Computed values

compound  case  method  remark  lower limit of log10 of the uptake rate on W(110) over that on fluorinated Si3N4 (150 °C)  lower limit of log10 of the uptake rate on W(110) over that on fluorinated Si3N4 (250 °C)  lower limit of log10 of the uptake rate on W(110) over that on fluorinated Si3N4 (350 °C)  upper limit of log10 of the uptake rate on W(110) over that on fluorinated Si3N4 (150 °C)  upper limit of log10 of the uptake rate on W(110) over that on fluorinated Si3N4 (250 °C)  upper limit of log10 of the uptake rate on W(110) over that on fluorinated Si3N4 (350 °C)
bare W(110) versus amorphous Si3N4 with 4.3 F and 4.3 NH per nm²  initial uptake of tetrakis(dimethylamido)hafnium after the inhibitor (dimethylamino)trimethylsilane (100 Pa; a full layer wherever it stays), precursor at 10 Pa  transition-state theory on rev-vdW-DF2//r²SCAN+rVV10 (no better than guessing on published processes)  this method missed its lab check on sticking probabilities; first steps on ideal surfaces, not a film's selectivity; one patch of a glass that a learned potential made; the limits are for a further step that takes 1 s or no time; the slab has a lower form; this approach missed its lab check on selectivity; uptake on W(110) may be too high  -13.0  -10.8  -9.3  -11.4  -9.4  -8.0